Computed values

crystal, case, theory, remark, ΔEel for the reaction [eV], Gibbs free energy of reaction at 200 °C and 1 bar partial pressure of each gas [eV], Gibbs free energy of reaction at 300 °C and 1 bar partial pressure of each gas [eV], Gibbs free energy of reaction at 400 °C and 1 bar partial pressure of each gas [eV]
reaction Rh(C2H4)2(acac)(g) + 23/4 O2(g) → Rh(s) + 2 C2H4(g) + 5 CO2(g) + 7/2 H2O(g), acac: acetylacetonate, RPBE//rev-vdW-DF2, "this method missed its lab check, putting depositions too far uphill", -23.48, -25.99, -26.51, -27.02
reaction Co(acac)3(g) + 15/2 H2(g) → Co(s) + 6 CO(g) + 9 CH4(g), acac: acetylacetonate, r²SCAN+rVV10//rev-vdW-DF2, "this method missed its lab check, putting depositions too far uphill", 0.74, -4.43, -5.58, -6.68
tantalum film growth reaction TaCl5(g) + 5 Al(CH3)3(g) → Ta(s) + 5 Al(CH3)2Cl(g) + 5 CH3(g), -, r²SCAN+rVV10//rev-vdW-DF2, "this method missed its lab check, putting depositions too far uphill", 6.11, 2.90, 2.31, 1.74
reaction Ru(MeCp)2(g) + 32/3 H2(g) → Ru(s) + 19/6 C2H4(g) + 17/3 CH4(g), -, rev-vdW-DF2, "this method missed its lab check, putting depositions too far uphill", -5.42, -3.14, -2.98, -2.78
the reaction 10 Mo(s) + (CH3)3CNH2(g) → 4 Mo2C(s) + Mo2N(s) + 11/2 H2(g), -, optB88-vdW//rev-vdW-DF2, not checked against measurements, -0.90, -4.63, -5.13, -5.66
reaction RhCl(CO)2(g) + 4/3 Al(CH3)3(g) → RhAl(s) + 1/3 AlCl3(g) + 2 CO(g) + 4 CH3(g), -, rev-vdW-DF2, "this method missed its lab check, putting depositions too far uphill", 4.49, 1.69, 1.19, 0.70
reaction Ti(N(CH3)2)2Cl2(g) + 11/3 Al(C2H5)3(g) → Al3Ti(s) + 2/3 AlCl3(g) + 2 CH3NCH2(g) + 11 C2H4(g) + 13/2 H2(g), -, r²SCAN+rVV10//rev-vdW-DF2, "this method missed its lab check, putting depositions too far uphill", 13.70, 2.33, 0.36, -1.60
net reaction Mo(PF3)6(gas) + 18 CH3CH(CH3)OH(gas) → Mo(solid) + 18 CH3C(CH3)O(gas) + 6 PH3(gas) + 18 HF(gas), -, rev-vdW-DF2, "this method missed its lab check, putting depositions too far uphill", 24.67, 3.34, -0.42, -4.18
the reaction Ir(CH2CHCHCH2)Cp(g) + 15/2 chd(g) → Ir(s) + 17/2 C6H6(g) + 4 H2(g) + 3 CH4(g), "chd: 1,3-cyclohexadiene", optB88-vdW//rev-vdW-DF2, "this method missed its lab check, putting depositions too far uphill", -6.81, -11.67, -12.49, -13.31
reaction Sc(MeCp)3(g) + 9/4 [AlH(CH3)2]2(g) → Al3Sc(s) + 3/2 Al(CH3)3(g) + 3 cyclo[C(CH2)CHCHCHCH](g) + 3/2 H2(g) + 9/2 CH4(g), -, r²SCAN+rVV10//rev-vdW-DF2, "this method missed its lab check, putting depositions too far uphill", 4.49, -0.20, -1.12, -2.02
reaction 6 Mo(s) + Si2H6(g) → 2 Mo3Si(s) + 3 H2(g), -, rev-vdW-DF2, not checked against measurements, -2.99, -3.95, -4.12, -4.30
reaction MoH2Cp2(g) + 7 SiHCl3(g) → MoSi2(s) + 5 SiCl4(g) + 5 C2H2(g) + 4 H2(g) + HCl(g), -, r²SCAN+rVV10//rev-vdW-DF2, "this method missed its lab check, putting depositions too far uphill", 10.67, 5.59, 4.65, 3.71
the reaction Ni(iPr-amd)2(g) + Si2H6(g) → NiSi2(s) + 2 CH3CH(CH3)NCCH2(g) + 2 CH3CN(g) + C2H2(g) + 7 H2(g), "iPr-amd: N,N'-diisopropylacetamidinate", r²SCAN+rVV10//rev-vdW-DF2, "this method missed its lab check, putting depositions too far uphill", 7.97, -0.28, -1.70, -3.14
reaction Rh(Me-amd)(CO)2(g) + 3 SiH2Cl2(g) → RhSi(s) + 2 SiHCl3(g) + CH3NCCH2(g) + HCN(g) + 2 CO(g) + 7/2 H2(g), "Me-amd: N,N'-dimethylacetamidinate", RPBE//rev-vdW-DF2, "this method missed its lab check, putting depositions too far uphill", 2.60, -1.43, -2.13, -2.84
the reaction 3 IrF6(g) + 19/6 Si3H8(g) → Ir3Si5(s) + 9/2 SiF4(g) + 38/3 H2(g), -, r²SCAN+rVV10//rev-vdW-DF2, "this method missed its lab check, putting depositions too far uphill", -49.36, -54.74, -55.76, -56.79
reaction 32 Mo(s) + Mo(acac)3(g) → 15 Mo2C(s) + 3 MoO2(s) + 21/2 H2(g), acac: acetylacetonate, rev-vdW-DF2, "this method missed its lab check, putting depositions too far uphill", -12.75, -20.01, -20.94, -21.92
the reaction TaCl5(g) + 9/2 SiH3N(CH3)2(g) → TaSi2(s) + 9/2 CH3NCH2(g) + 5/2 SiCl2(g) + 9 H2(g), -, RPBE//rev-vdW-DF2, "this method missed its lab check, putting depositions too far uphill", 7.53, -0.06, -1.40, -2.75
reaction 4 PtSi(s) + PtF6(g) → 5/2 Pt2Si(s) + 3/2 SiF4(g), -, rev-vdW-DF2, "this method missed its lab check, putting depositions too far uphill", -15.88, -16.01, -16.05, -16.08
reaction IrCp(CO)2(g) + 2 Al(C2H5)3(g) → IrAl(s) + AlCp(g) + 3 C2H4(g) + 3 C2H6(g) + 2 CO(g), -, rev-vdW-DF2, "this method missed its lab check, putting depositions too far uphill", 0.43, -3.48, -4.24, -4.97
reaction Ni(tmeda)Cl2(g) + Si2H6(g) → NiSi(s) + tmeda(g) + SiCl2(g) + 3 H2(g), tmeda: tetramethylethylenediamine, RPBE//rev-vdW-DF2, "this method missed its lab check, putting depositions too far uphill", -0.82, -2.96, -3.35, -3.74
reaction 1/2 IrSi(s) + Ir(CH2CHCH2)3(g) → 1/2 Ir3Si(s) + 21/4 C(s) + 15/4 CH4(g), -, optB88-vdW//rev-vdW-DF2, "this method missed its lab check, putting depositions too far uphill", -5.66, -7.38, -7.70, -8.02
reaction 1/2 [CoCl2]2(g) + 3 Si2Cl6(g) → CoSi(s) + 5 SiCl4(g), -, RPBE//rev-vdW-DF2, "this method missed its lab check, putting depositions too far uphill", -3.22, -3.78, -3.88, -3.97
reaction 2/11 Ir(s) + Zn(C2H5)2(g) → 1/11 Ir2Zn11(s) + 3/2 C(s) + 5/2 CH4(g), -, optB88-vdW//rev-vdW-DF2, "this method missed its lab check, putting depositions too far uphill", -2.48, -3.25, -3.39, -3.52
the reaction WCl6(g) + 5 SiH2Cl2(g) → WSi2(s) + 3 SiCl2(g) + 10 HCl(g), -, RPBE//rev-vdW-DF2, "this method missed its lab check, putting depositions too far uphill", 6.70, 1.78, 0.83, -0.12
reaction Ti(C6H6)2(g) + AlH3(N(CH3)3)(g) → TiAl(s) + 11/6 C6H6(g) + N(CH3)3(g) + CH4(g), -, r²SCAN+rVV10//rev-vdW-DF2, "this method missed its lab check, putting depositions too far uphill", -1.87, -2.85, -3.09, -3.32
reaction 2 Ni(CO)4(g) + 1/2 Si2H6(g) → Ni2Si(s) + 8 CO(g) + 3/2 H2(g), -, r²SCAN+rVV10//rev-vdW-DF2, "this method missed its lab check, putting depositions too far uphill", 4.08, -0.75, -1.66, -2.56
reaction Ru(CH3)Cp(CO)2(g) → Ru(s) + 5 C(s) + CO2(g) + 2 CH4(g), -, RPBE//rev-vdW-DF2, "this method missed its lab check, putting depositions too far uphill", -2.81, -3.78, -3.96, -4.14
reaction Co(CH2CHCH2)(CO)3(g) + 2 SiH4(g) → CoSi2(s) + 3/4 CH3CHCH2(g) + 3/8 C2H4(g) + 3 CO(g) + 7/2 H2(g), -, optB88-vdW//rev-vdW-DF2, "this method missed its lab check, putting depositions too far uphill", 0.66, -2.35, -2.93, -3.51
reaction 1.321 NbSi2(s) + NbBr5(g) → 0.4643 Nb5Si3(s) + 5/4 SiBr4(g), -, r²SCAN+rVV10//rev-vdW-DF2, "this method missed its lab check, putting depositions too far uphill", -0.36, -0.48, -0.50, -0.52
reaction 2 Rh(acac)(CO)2(g) + 11 AlH3(N(CH3)3)(g) → Rh2Al9(s) + 2 AlH2(acac)(g) + 11 N(CH3)3(g) + 4 CO(g) + 29/2 H2(g), acac: acetylacetonate, rev-vdW-DF2, "this method missed its lab check, putting depositions too far uphill", -5.28, -17.02, -19.26, -21.53
reaction 5 TaN(s) + (CH3)3CNH2(g) → Ta5N6(s) + 5/4 C(s) + 11/4 CH4(g), -, rev-vdW-DF2, not checked against measurements, -1.38, -2.75, -2.98, -3.21
reaction Pt(PF3)4(g) + SiH3N(CH3)2(g) → PtSi(s) + HN(CH3)2(g) + 4 PF3(g) + H2(g), -, r²SCAN+rVV10//rev-vdW-DF2, "this method missed its lab check, putting depositions too far uphill", 1.22, -1.80, -2.38, -2.95